{"compound": "Ge3SiO8", "space_group": "Immm", "method": "GLLB-SC", "hole effective mass (harmonic mean over directions) [mₑ]": 1.428}
{"compound": "C", "space_group": "Fd3̄m", "system": "-0.5% [110] uniaxial strain", "method": "DFT-r2SCAN", "low-frequency dielectric constant": 5.8, "experiment": "unstrained C (cubic, Fd-3m): static permittivity = 5.7"}
{"compound": "BiScO3", "space_group": "R3c", "system": "-1.5% biaxial strain in the (0001) plane, other dimensions held", "method": "DFT-PBE", "strain energy [meV atom⁻¹]": 6.788, "direction-averaged in-plane stress σip (positive for tension) [GPa]": -5.415}
{"compound": "Pd₇Eu₃BC", "space_group": "P6₃/mmc", "method": "PBE+U", "largest atomic spin magnetic moment [μ_B]": 6.760}
{"compound": "Hf₂PbSrO₆", "space_group": "I4̄2m", "method": "DFT-PBEsol", "enthalpy of formation [eV atom⁻¹]": -3.08}
{"compound": "InSe", "system": "freestanding sheet, -0.75% equibiaxial in-plane strain", "method": "DFT-PBE", "hole effective mass (harmonic mean over directions) [mₑ]": 4.024, "strain energy [meV atom⁻¹]": 0.811, "mean in-plane 2D stress (positive = tensile) [N/m]": -0.484}
{"compound": "ordered Sn₀.₅Ge₀.₅", "space_group": "P6₃mc", "method": "GFN1-xTB (tight binding)", "relative energy vs. the sphalerite-type polymorph [meV atom⁻¹]": 19.19}
{"compound": "NbZr₂Hf₂N₅", "space_group": "Cm", "method": "DFT-PBEsol", "average nearest-neighbor distance at the 6-coordinate Zr site [Å]": 2.259}